Simulation summary

Compound	Symmetry	Case	Functional	Remark	Result
LaPtAs	P6₃/mmc	substitutional P on the As site, 1 in 12	DFT-r2SCAN	-	a 4.365 Å; c-axis length 16.32 Å; average distance from the dopant site to its 3 nearest neighbors 2.415 Å; atomic volume change ΔΩ/Ω0 -0.441 %
Ti₃ZnAl	Cmcm	-	HSE12	-	near-Fermi-level density of states (DOS, window half-width ≈ 0.2 eV) 0.624 states/eV per atom
CaMg₂Bi₂	Fmmm	-	DFT-PBEsol	-	near-Fermi-level density of states (DOS, window half-width ≈ 0.4 eV) 0.177 states/eV per atom
PtNiF₂	R3̄m	(112̄0) slab, 8.4 Å film	optB86b-vdW	-	calculated band gap Eg 0.00 eV
HfNb₂Sn	P2₁/m	(010) slab, 7.2 Å film	r²SCAN+D3(BJ)+SOC	-	E_vac − EF 3.87 eV
LaNiO₃	R3̄c	substitutional P on the Ni site, 1 in 8	r²SCAN+rVV10	doubtful: it includes the strain energy of another functional's geometry	substitutional energy -5.55 eV
RhNiCuZn	F4̄3m	(110) slab, 6.1 Å film	DFT (LDA)	-	near-Fermi-level density of states (DOS, window half-width ≈ 0.2 eV) 1.325 states/eV per atom; spin polarization P close to the Fermi level -31.69 %; largest local magnetic moment (spin contribution) 0.298 Bohr magnetons
RhCoRu₂Ni₂	Cm	-	DFT-PBEsol	doubtful: it relaxed to a cell whose proportions differ from the given one's by over 8%	V/N 12.0 Å³/atom
TiRh₂Al	I4/mmm	(100) slab, 8.2 Å film	DFT (LDA)	-	near-Fermi-level density of states (DOS, window half-width ≈ 0.2 eV) 0.722 states/eV per atom
CuAl2-type AgIn₂	-	-	r²SCAN+SOC	-	near-Fermi-level density of states (DOS, window half-width ≈ 0.4 eV) 0.378 states/eV per atom
Eu₂RuH₆	Fm3̄m	(110) slab, 5.2 Å film	DFT-PBEsol	-	E_vac − EF 2.48 eV
Ir2Cu3Al3	P3m1	neutral Al vacancy (6-fold site), 32-atom cell	DFT-r2SCAN	-	mean radial displacement of the defect's first coordination shell (positive outward) -0.045 Å; maximum displacement of a host atom from its unrelaxed position 1.435 Å
PtAu₂Zn	P4/mmm	substitutional In on the Au site, 1 in 16	PET-OMat-S (machine-learned potential)	-	substitutional energy -0.20 eV
LaPd₂GeSb	P4/nmm	-	DFT-PBEsol	-	elastic constant C33 165.8 GPa; elastic constant C44 36.02 GPa; Hill-averaged Poisson ratio 0.357; longitudinal wave velocity of the polycrystalline aggregate 4.316 km/s; vt (polycrystal) 2.035 km/s; Debye temperature ΘD from the average sound velocity 249.2 K
TiNi₂Cu	Pmmn	(100) slab, 4.2 Å film	DFT-PBEsol	-	γ_surf 2.18 J/m²
Ca₂Au₃Zn₄Al	C222	-	DFT-HSE06	-	near-Fermi-level density of states (DOS, window half-width ≈ 0.4 eV) 0.350 states/eV per atom